Computed values

crystal	space group	system	method	transition level above valence band (+1/0) [eV]	transition level below conduction band (+1/0) [eV]
4H-SiC	P63mc	N on C's site next to a vacancy of C, on the hexagonal site of C and the quasi-cubic site of C, net spin 0 μB at charge +1 and 1 μB at charge 0, in a metastable form at charge +1	HSE	1.68	1.46